Calculations on Ba3SSe2 (P-3m1, #164) (biaxial ε∥ = +1%, (11-20) plane) with DFT (LDA) yield a volume of 33.6 Å^3/atom.
Calculations on Zr4HfN5 (I4/mmm, #139) (biaxial ε∥ = +0.75%, (110) plane) with DFT-r2SCAN yield a volume of 12.1 Å^3/atom.
With DFT (LDA), we obtain for Al4Fe3Mn2 (P-3m1, #164) (under 4 GPa) a volume of 11.1 Å^3/atom.
Calculations on NiW2TiSi4 (Pm, #6) (uniaxial strain ∥ [010]: +1.2%) with DFT-HSE06 yield a volume of 13.6 Å^3/atom.
With EAM (force field), we obtain for PdPt4 (C2/m) a volume of 14.9 Å^3/atom.
With MS-PBEl, we obtain for Pb4Pd (Ccce, #68) a volume of 27.4 Å^3/atom.
With DFT-PBEsol, we obtain for La2CuSn6 (Amm2) (+1% biaxial strain in the (001) plane) a volume of 26.4 Å^3/atom.
With SevenNet-0 (machine-learned potential), we obtain for TaPb2ScO6 (P4/mbm, #127) (uniaxial strain ∥ [100]: -1%) a volume of 13.7 Å^3/atom.
Calculations on B5SbAs4 (R3m, #160) with DFT-r2SCAN yield a volume of 14.6 Å^3/atom.
With DFT-PBEsol, we obtain for Pb2SiGe2 (Cm, #8) (uniaxial strain ∥ [100]: +1%) a volume of 28.5 Å^3/atom.
With DFT-PBEsol, we obtain for Ni3Pt2Mn (Pmmm, #47) a volume of 12.3 Å^3/atom.
Calculations on Ga4NP2As (P3m1) (at 7.5 GPa) with DFT-r2SCAN yield a volume of 17.3 Å^3/atom.